Simulation summary

DFT (r2SCAN) gives monoclinic Al8TiTa [#10] a N(E) within ~0.2 eV of EF of 0.469 states/eV per atom.